Computed values

We ran DFT-PBEsol on VNb8Be6 [#1] (close pair) and found that its electronic DOS in a window of about ±0.4 eV centered on the Fermi energy is 0.930 states/eV per atom and its E(pair) − E(isolated defects) is 0.190 eV.
We ran TM on Nb substituting for Hf (site 2 of 3) in Hf3Ti3C2N4 [P3m1] (1 in 12) and found that its electronic DOS in a window of about ±0.4 eV centered on the Fermi energy is 0.312 states/eV per atom.
We ran DFT (LDA) on substitutional Pb on the Sn site (site 4 of 5) in Sn5Ge4Si [#5] (1 in 15) and found that its electronic DOS in a window of about ±0.4 eV centered on the Fermi energy is 0.082 states/eV per atom.
When substitutional P on the N site (site 3 of 5) in AlGa5N5As [#8] (1 in 15) is calculated with r2SCAN-L, the electronic DOS in a window of about ±0.4 eV centered on the Fermi energy is 0.039 states/eV per atom.
When substitutional Ge on the Cu site in Al3Cu2 [#164] (1 in 12) is calculated with WC, the electronic DOS in a window of about ±0.4 eV centered on the Fermi energy is 0.279 states/eV per atom.
We ran HSE12s on Sb substituting for Ge in Mn2Ge [P63/mmc] (1 in 12) and found that its electronic DOS in a window of about ±0.4 eV centered on the Fermi energy is 0.398 states/eV per atom, its spin polarisation of the electronic states near the Fermi level is -40.75 %, its total spin moment m_s of the cell is 84.6 μ_B and its highest spin magnetic moment among all atomic sites is 3.761 μ_B.
We ran DFT-HSE06 on substitutional Hf on the Ti site in GaV2Ti2S8 [#44] (1 in 4) (remark: doubtful: the run may have ended in a false, metastable or unconverged electronic or spin state) and found that its electronic DOS in a window of about ±0.4 eV centered on the Fermi energy is 0.040 states/eV per atom, its spin polarisation of the electronic states near the Fermi level is -63.87 %, its total spin moment m_s of the cell is 6 μ_B and its highest spin magnetic moment among all atomic sites is 2.053 μ_B.
We ran DFT-PBEsol on Bi2La4AsTe [#10] and found that its electronic DOS in a window of about ±0.4 eV centered on the Fermi energy is 0.359 states/eV per atom.
When AlPtMo3Ti3 [#146] is calculated with HISS, the electronic DOS in a window of about ±0.4 eV centered on the Fermi energy is 0.586 states/eV per atom.
When substitutional Li on the Mg site (next to 12 Mg) in BiCuMg14 [#187] (1 in 28) is calculated with DFT-r2SCAN, the electronic DOS in a window of about ±0.4 eV centered on the Fermi energy is 0.376 states/eV per atom.
When V substituting for Cr in BaCrS3 [P63/mmc] (1 in 6) is calculated with OFR2, the electronic DOS in a window of about ±0.4 eV centered on the Fermi energy is 0.536 states/eV per atom, the spin polarisation of the electronic states near the Fermi level is 46.64 %, the total spin moment m_s of the cell is 10.21 μ_B and the highest spin magnetic moment among all atomic sites is 2.106 μ_B.
When MoTiSe3Te [#156] is calculated with DFT-r2SCAN, the electronic DOS in a window of about ±0.4 eV centered on the Fermi energy is 0.351 states/eV per atom.
When Fe4YP10Se2 [#1] (far pair) is calculated with DFT-PBEsol, the electronic DOS in a window of about ±0.4 eV centered on the Fermi energy is 0.288 states/eV per atom and the E(pair) − E(isolated defects) is 0.811 eV.
We ran DFT-PBEsol on Ni3Cu5Pt6Co2 [#5] (remark: doubtful: it relaxed to a cell whose proportions differ from the given one's by over 8%) and found that its electronic DOS in a window of about ±0.4 eV centered on the Fermi energy is 1.111 states/eV per atom, its spin polarisation of the electronic states near the Fermi level is -41.75 %, its highest spin magnetic moment among all atomic sites is 1.840 μ_B and its enthalpy of mixing ΔH_mix from the Imm2 end members CoPt3Ni4 and CoPt3Cu4 is 6.609 meV per atom.
We ran vdW-DF-C09 on Cu3Pt [#221] and found that its electronic DOS in a window of about ±0.4 eV centered on the Fermi energy is 0.480 states/eV per atom.
We ran DFT-HSE06 on Cd5Au3 [#15] and found that its electronic DOS in a window of about ±0.4 eV centered on the Fermi energy is 0.185 states/eV per atom.
We ran optB86b-vdW on substitutional Cd on the Pb site (6-fold site) in rhodplumsite (Pb2Rh3S2) (1 in 8) and found that its electronic DOS in a window of about ±0.4 eV centered on the Fermi energy is 0.421 states/eV per atom.
When Ir3Ru [#221] is calculated with DFT-HSE06, the electronic DOS in a window of about ±0.4 eV centered on the Fermi energy is 0.650 states/eV per atom.
When substitutional Ga on the Sn site in SnTi3 [#221] (1 in 8) is calculated with rev-vdW-DF2, the electronic DOS in a window of about ±0.4 eV centered on the Fermi energy is 1.480 states/eV per atom.
When substitutional In on the Ga site in Ga6RuSr2 [#147] (1 in 18) is calculated with DFT-r2SCAN, the electronic DOS in a window of about ±0.4 eV centered on the Fermi energy is 0.413 states/eV per atom.
We ran DFT-r2SCAN on substitutional Li on the Ti site in C54 TiSi2 (12.5% Li) and found that its electronic DOS in a window of about ±0.4 eV centered on the Fermi energy is 0.364 states/eV per atom.
When a neutral native Ge interstitial in Pt3IrSr2Ge4 [#115] (30-atom cell) is calculated with r2SCAN+SOC, the electronic DOS in a window of about ±0.4 eV centered on the Fermi energy is 0.399 states/eV per atom.
We ran DFT-HSE06 on CrMo2WN4 [#187] and found that its electronic DOS in a window of about ±0.4 eV centered on the Fermi energy is 0.395 states/eV per atom.
We ran DFT (LDA) on a neutral O monovacancy in BiTeS2O [#129] (40-atom cell) and found that its electronic DOS in a window of about ±0.4 eV centered on the Fermi energy is 0.207 states/eV per atom.
We ran HISS on a neutral La vacancy in LaAu2Ge2 [P4/nmm] (40-atom cell) and found that its electronic DOS in a window of about ±0.4 eV centered on the Fermi energy is 0.312 states/eV per atom.
When substitutional As on the Sn site (site 3 of 4) in Sn9La2Mg [#123] (1 in 18) is calculated with OFR2, the electronic DOS in a window of about ±0.4 eV centered on the Fermi energy is 0.530 states/eV per atom.
When substitutional Mg on the Sr site in ZnPtSrBa [#160] (1 in 7) is calculated with r2SCAN+SOC, the electronic DOS in a window of about ±0.4 eV centered on the Fermi energy is 0.681 states/eV per atom.
We ran r2SCAN+SOC on substitutional As on the Si site in Y5Si3 [#193] (1 in 12) and found that its electronic DOS in a window of about ±0.4 eV centered on the Fermi energy is 0.574 states/eV per atom.
We ran DFT-r2SCAN on Hf2CN [#141] and found that its electronic DOS in a window of about ±0.4 eV centered on the Fermi energy is 0.207 states/eV per atom.
When V3TiC2Ge2 [#156] is calculated with DFT (LDA), the electronic DOS in a window of about ±0.4 eV centered on the Fermi energy is 0.612 states/eV per atom.
We ran DFT-PBEsol on a neutral Ge monovacancy (4-fold site) in GaIr4Y2Ge3 [#115] (30-atom cell) and found that its electronic DOS in a window of about ±0.4 eV centered on the Fermi energy is 0.452 states/eV per atom.
When Hf substituting for Ta in TaIr2Cu [P4/mmm] (1 in 8) is calculated with optPBE-vdW, the electronic DOS in a window of about ±0.4 eV centered on the Fermi energy is 0.265 states/eV per atom.